Simulation summary

formula & space group & method & remark & alloy formation enthalpy from the Fm-3m parent compounds TiN and VN [meV atom⁻¹] \\
\hline
V$_{3}$TiN$_{4}$ & Pm-3m & DFT (PBEsol) & doubtful: the cell and its end members may not have kept one structure & 3.723 \\